DFT results

- Ge3Te4 in C2/m: HSEsol calculated density 5.75 g/cm3, energy relative to competing phases 48 meV atom⁻¹
- TlTaCl6 in C2/c: r²SCAN+rVV10 calculated density 4.81 g/cm3, energy relative to competing phases -54 meV atom⁻¹, atomisation energy per atom 3.89 eV/atom
- 2H-GaP: derived from AMSET without the carriers' screening of phonons (r²SCAN's bands fitted to HSE06's, with spin-orbit coupling), and from the phonons' Boltzmann equation (r²SCAN+rVV10) peak p-type ZT at 600 K with the lattice thermal conductivity scaled from 300 K 0.0352
- In3S in R-3m: r²SCAN+rVV10, for the best-conducting or the mean polarisation ħω_p of the lowest plasmon (most conductive polarisation or polarisation average) 12.94 eV
- AgHg2GaSe4 in Cm: Boltzmann equation in r²SCAN+rVV10 mean relative phonon linewidth at 300 K (BTE, r2SCAN) 8.70 %
- Ba2BiSb2 in #71, gap: HSE06, wavelength: 365, period: 100, width: 30, height: 300: r²SCAN+rVV10, with independent particles optical constant n of the film at a wavelength of 365 nm 2.36, k (film, λ = 365 nm) 2.38
- Mn2SnO4 in #95: r²SCAN+U theoretical Eg (direct) 1.15 eV
- Cu3TaTe2S2 in Cmm2: r²SCAN+rVV10 net spin moment 0.00 Bohr magnetons per atom